Simulation summary

compound; space group; system; method; remark; result
Cu3Mg3Ca; P6_3/m, no. 176; (0001) face, film 4.2 angstroms in thickness; HSE03; doubtful: it includes the strain energy of another functional's geometry; surface energy per unit area 0.8 J/m2
SnZn2La5; I4/mcm, no. 140; neutral Sn-on-Zn antisite, simulation box of 32 atoms; r2SCAN meta-GGA; -; near-Fermi-level density of states (DOS, window half-width ≈ 0.4 eV) 1.065 states/eV per atom
Sn2HgBi2; P4/mbm; -; MACE-MPA-0 (machine-learned potential); doubtful: it relaxed to a cell whose proportions differ from the given one's by over 8%; atomic volume 31 Å^3/atom
NaAlSi; P4/nmm; (100) surface, 8.2 Å film; r2SCAN meta-GGA; -; E_vac − E_VBM 3.4 eV